First-principles data

Q: What does r²SCAN+U give for TiMn2O6 (P4_2/mnm)?
A: The magnetic moment per atom is 0.00 μB/atom.

Task: estimate the r2SCAN meta-GGA result for SnIr5NiScB (Imm2).
Answer: volume 14.1 Å^3/atom

Q: What does r2SCAN meta-GGA give for Mn2RhSi (I-4m2)?
A: The volume is 13.2 Å^3/atom.

Task: estimate the r²SCAN+rVV10 result for HfTe2 (Fd-3m).
Answer: magnetic moment per atom 0.00 μB/atom